titanium dioxide [#227], neutral vacant O site (Va_O), 24-atom cell, O-rich
functional: MACE-MPA-0 (machine-learned potential)
defect formation energy: 5.81 eV

BiMg2Li2As [#25], neutral vacant Mg site (Va_Mg) (3-fold site), 36-atom cell, from the pure elements
functional: PBEsol
remark: doubtful
defect formation energy: 1.40 eV

Co8NbTa2Ti [#156], neutral Nb antisite on the Ta site (Nb_Ta) (next to 12 Co, 1 Nb and 3 Ti), 36-atom cell, from the pure elements
functional: PET-OMat-S (machine-learned potential)
defect formation energy: 0.22 eV

CoTiGe [#157], neutral N interstitial (N_i), 27-atom cell, from the pure elements
functional: MACE-MPA-0 (machine-learned potential)
defect formation energy: 0.67 eV

Ge2Si5 [#8], neutral Ge antisite on the Si site (Ge_Si) (site 2 of 10), 42-atom cell, Si-rich
functional: MACE-MPA-0 (machine-learned potential)
defect formation energy: 0.02 eV

spinel CdIn2O4 [Fd-3m], neutral In vacancy, 28-atom cell, from the pure elements
functional: BLYP
remark: doubtful: it includes the strain energy of another functional's geometry
defect formation energy: 7.89 eV

TiZrHf2O8 [#82], neutral Ti self-interstitial (Ti_i), 24-atom cell, from the pure elements
functional: PBE
remark: doubtful: it includes the strain energy of another functional's geometry
defect formation energy: 2.02 eV

GaInPAs [#160], neutral H interstitial (H_i), under -0.75% of biaxial strain in the (0001) plane (on the ordered crystal's own axes), 28-atom cell, from the pure elements
functional: revPBE+D3(BJ)
remark: doubtful: it includes the strain energy of another functional's geometry
defect formation energy: 1.54 eV

3R-molybdenum ditelluride, neutral vacant Mo site (Va_Mo), 36-atom cell, Mo-rich
functional: r²SCAN
remark: doubtful: it includes the strain energy of another functional's geometry
defect formation energy: 3.69 eV

Mo2Zr [#141], neutral vacant Zr site (Va_Zr), under -0.8% of biaxial strain in the (001) plane, 24-atom cell, Zr-rich
functional: PET-OMAD-S (machine-learned potential)
defect formation energy: 4.83 eV

Bi2ScSbTe6 [#8], neutral Bi self-interstitial (Bi_i), 30-atom cell, from the pure elements
functional: PBE+D3(BJ)
remark: doubtful
defect formation energy: 1.91 eV

Al2LaBaSi2 [#191], neutral vacant Al site (Va_Al), 36-atom cell, from the pure elements
functional: SevenNet-0 (machine-learned potential)
defect formation energy: 0.77 eV

Hg4TeS3 [P-43m], neutral Hg vacancy, 32-atom cell, from the pure elements
functional: LDA
remark: doubtful: it includes the strain energy of another functional's geometry
defect formation energy: 1.99 eV

PbSb2O6-type strontium metaantimonate [#162], neutral vacant O site (Va_O), 27-atom cell, from the pure elements
functional: PBEsol
remark: doubtful: it includes the strain energy of another functional's geometry
defect formation energy: 3.80 eV

Ge2BiSbTe5 [#8], neutral F interstitial (F_i), 36-atom cell, from the pure elements
functional: SevenNet-0 (machine-learned potential)
defect formation energy: -1.91 eV

4H-tin disulfide, neutral vacant S site (Va_S) (site 1 of 2), 24-atom cell, S-rich
functional: r²SCAN
remark: doubtful: it includes the strain energy of another functional's geometry
defect formation energy: 1.86 eV

In3SbBi2 [#25], neutral vacant In site (Va_In) (site 3 of 4), 24-atom cell, from the pure elements
functional: LDA
remark: doubtful: it includes the strain energy of another functional's geometry
defect formation energy: 0.99 eV

monoclinic tungsten diphosphide, neutral vacant W site (Va_W), 36-atom cell, P-rich
functional: r²SCAN
defect formation energy: 1.55 eV

Pd2Pt [#164], neutral vacant Pt site (Va_Pt), 24-atom cell, Pd-rich
functional: r²SCAN
defect formation energy: 0.97 eV

SnAl2Cd3O8 [#8], neutral vacant Al site (Va_Al) (site 2 of 2), 28-atom cell, from the pure elements
functional: PBEsol+D3(BJ)
remark: doubtful: it includes the strain energy of another functional's geometry
defect formation energy: 11.76 eV

Sc2BC2 [I4/mmm], neutral B-on-C antisite, under -0.75% of biaxial strain in the (001) plane, 25-atom cell, from the pure elements
functional: PBEsol
defect formation energy: 1.23 eV

TiSi3O8 [#10], neutral vacant Ti site (Va_Ti), 48-atom cell, from the pure elements
functional: PBEsol
defect formation energy: 13.47 eV

Al4Ga2PAs5 [#156], neutral As antisite on the Ga site (As_Ga) (site 1 of 2), 36-atom cell, from the pure elements
functional: PBE
remark: doubtful: it includes the strain energy of another functional's geometry
defect formation energy: 2.08 eV

Al2GaIn3N6 [#156], neutral vacant N site (Va_N) (site 2 of 6), 36-atom cell, from the pure elements
functional: rev-vdW-DF2
remark: doubtful: it includes the strain energy of another functional's geometry
defect formation energy: 3.63 eV

Ge4SnSiN8 [#160], neutral vacant N site (Va_N) (next to 2 Ge, 1 Si and 1 Sn), 28-atom cell, from the pure elements
functional: LDA
remark: doubtful: it includes the strain energy of another functional's geometry
defect formation energy: 3.05 eV

HZO [#7], neutral Li interstitial (Li_i), 24-atom cell, from the pure elements
functional: PBE
defect formation energy: 1.11 eV

BaPbTi2O6 [Pmm2], neutral H interstitial, 30-atom cell, from the pure elements
functional: PBE
remark: doubtful: it includes the strain energy of another functional's geometry
defect formation energy: 1.00 eV

In2GaP3 [P3m1], neutral P vacancy (next to 1 Ga and 3 In), 24-atom cell, from the pure elements
functional: PBEsol+D3(BJ)
remark: doubtful: it includes the strain energy of another functional's geometry
defect formation energy: 2.66 eV

GaIn3O6 [#146], neutral vacant In site (Va_In) (site 2 of 3), 40-atom cell, from the pure elements
functional: PBE
defect formation energy: 7.60 eV

AlGaN2 [#156], neutral vacant N site (Va_N) (next to 1 Al and 3 Ga), 32-atom cell, from the pure elements
functional: rSCAN
remark: doubtful: it includes the strain energy of another functional's geometry
defect formation energy: 4.52 eV

monoclinic hafnium oxide, neutral Hf self-interstitial (Hf_i), 24-atom cell, O-rich
functional: PBE
defect formation energy: 16.42 eV

ScIn2GaO6 [R3], neutral In-on-Ga antisite, 40-atom cell, from the pure elements
functional: PW91
remark: doubtful: it includes the strain energy of another functional's geometry
defect formation energy: 1.21 eV